DFT (PBEsol) gives the (100) facet of Ra2GeO4 (No. 139) (10.1 Å thick) an ionization potential of 3.32 eV. TM gives the (100) surface of CsMgBi (P4/nmm) (12.5 Å film) an ionization potential of 3.15 eV. DFT (PBEsol) predicts that the (11-20) facet of BiTlNaRb (No. 160) (10.6 Å thick) has an ionization potential of 2.99 eV. r2SCAN meta-GGA gives the (100) facet of HgAg2GeTe4 (No. 121) (12.7 Å thick) an ionization potential of 5.64 eV.